First-principles data

Calculations on a surface W atom (bonded to 10 W, and to O of the adsorbate; 0.1 Å above the adsorbate-free surface's top heavy atom; one of 3 alike) beside intact adsorbed CF3COOH on bare W(110) (coverage 0.88 per nm²) with PBEsol ΔSCF on r2SCAN+rVV10 geometries (remark: its lab check passed, but had no case like this) yield a binding energy of the W 4f7/2 photoemission line (zero at the Fermi level, calibrated using one measured line) of 31.41 eV and a XPS chemical shift of W 4f7/2 from the substrate component of 0.02 eV.